crystal; system; theory; remark; ECoN(W); largest tungsten shift from the ideal position [Å]; mean bond distance around Y [Å]; length of the shortest bond to any yttrium atom [Å]; ECoN(Y); largest yttrium shift from the ideal position [Å]
TiO2 (anatase, 16 f.u.) with Ti partially replaced by 2 Y and 1 W; energetically preferred among sampled configurations, mechanically free, P1 structure; r2SCAN+rVV10; not checked against measurements; 5.6; 0.30; 2.206; 2.118; 5.8; 0.09